With HISS, we obtain for GaMgTaZn (I-4m2, #119) (remark: without LO-TO splitting) an ω_max(Γ) of 338 cm^-1.